First-principles data

Compound & Case & Method & Remark & ΔE of reaction with adsorbates at infinite separation [eV] \\
\hline
surface reaction H$_{2}$O* + I* ⟶ HI* + OH* on the Cu(111) slab & - & r2SCAN+rVV10//rev-vdW-DF2 & not checked against measurements & 1.65 \\
the reaction Me-amd* + NH3* → HMe-amd* + NH2* on Rh(111) & HMe-amd: N,N'-dimethylacetamidine, Me-amd: N,N'-dimethylacetamidinate & rev-vdW-DF2 & not checked against measurements & 0.18 \\